We ran r²SCAN+rVV10 on single Nb atom on free-standing graphene with a C monovacancy whose 3 edge atoms are substituted by N (where the atom settles on the sheet) and found that its Bader charge of Nb is 1.94 e, its Hirshfeld moment of Nb is 0.00 μB, its net spin moment is 0 μB, its shortest Nb-N distance is 1.83 Å and its shortest Nb-C distance is 2.04 Å.